r2SCAN+rVV10 gives a film of cubic TiC(100) on tetragonal InGaAs2(100) [zincblende (110)], coincidence cell 3 (remark: this method failed a lab check: work of separation) a work of separation per unit area of 0.835 J m⁻².
r²SCAN predicts that PuGaSb2 in C2221 has a modulus of rigidity (G) of 37 GPa and a Young's modulus of elasticity of 94 GPa.
r2SCAN+rVV10 with HSE06 band edges gives hexagonal Dy(10-10)/cubic BaTe(100) (remark: this method failed a lab check: a barrier's change between two metals on one substrate; 4f levels left out) a Φ_Bn of 0.0397 eV and a Φ_Bp of 2.00 eV.
r2SCAN+rVV10 predicts that a film of orthorhombic Ru4Si3(001) on cubic PbS(100) has a shortest distance across the interface of 2.17 Å and an interface dipole barrier of 0.588 eV.
HSE06 with spin–orbit coupling gives In0.1875Al0.6875Ga0.125As/GaSb0.1875As0.8125 (substrate: GaAs(001)) a conduction-band offset (second layer minus the first layer) of -0.217 eV, a valence-band offset (first layer minus the second layer) of -0.637 eV, a calculated band gap of the first layer of 1.84 eV and a calculated band gap of the second layer of 0.989 eV.
r2SCAN with HSE06 band edges gives a Pt3Ti/a-ZrO2 gate stack (remark: a learned potential made the glass; doubtful) a Φ_Bp of 3.25 eV.
r2SCAN+rVV10 predicts that Im-3m Li(100) on P63/mcm Nb5N6(10-10) has a work of separation per unit area of 2.79 J m⁻², a shortest distance across the interface of 1.93 Å and a ΔΦ (film relative to the substrate) of -0.778 eV.
r2SCAN+rVV10 gives P63/mmc MoTe2(0001) on Fm-3m Cs2PbCl6(111) a work of separation per unit area of 0.287 J m⁻², a shortest distance across the interface of 3.82 Å and an interface dipole barrier of -0.851 eV.
r2SCAN+rVV10 gives a film of cubic La2O3(110) on cubic CsCl(110) a work of separation per unit area of 0.754 J m⁻², a shortest distance across the interface of 2.91 Å and an interface dipole barrier of -0.283 eV.
r2SCAN+rVV10 predicts that a film of tetragonal K2MgH4(001) on cubic Si(110), coincidence cell 4 has a work of separation per unit area of 0.259 J m⁻², a shortest distance across the interface of 3.36 Å and an interface dipole barrier of -1.42 eV.
r2SCAN+rVV10 with HSE06 band edges gives Immm LiC(011) on Fm-3m BaF2(110), fit 2 a valence-band offset (film minus the substrate) of 3.24 eV and a conduction-band offset (film minus the substrate) of -0.949 eV.
r²SCAN predicts that Pb in Pt at 650 K has a lowest site segregation energy ΔE_seg of -1.03 eV and a volume misfit of the solute atom of 6.91 Å³.